First-principles data

Within DFT (r2SCAN), the (001) surface of tetragonal BaO2 (I4/mmm) is found to have a surface energy of 0.34 J/m².
Within DFT (r2SCAN), a (11-20) slab of copper niobium oxide CuNbO3 (R3c) is found to have a surface energy of 1.03 J/m².
Within r2SCAN+rVV10, a (20-23) slab of CaTe (calcium telluride) (P63/mmc) is found to have a surface energy of 0.68 J/m².
A (0001) slab of Ba6Pd5 intermetallic (R-3) was studied in DFT (r2SCAN), where its surface energy equals 0.26 J/m².
the anatase-type tin dioxide (1 0 0) surface was studied in DFT (r2SCAN), where its surface energy equals 1.20 J/m².
the sulvanite-type copper niobium sulfide (3 1 1) surface was studied in DFT (r2SCAN) (remark: may be polar), where its surface energy equals 0.65 J/m².
A (0 0 1) slab of Sc8Ag4Ga3Sn intermetallic (P4/mmm) was studied in DFT (r2SCAN), where its surface energy equals 1.48 J/m².
Within DFT (r2SCAN), a (1 1 1) slab of lead lanthanum tantalum oxide PbLa8Ta3O21 (C2/m) (remark: perhaps lowered by a distortion) is found to have a surface energy of 0.96 J/m².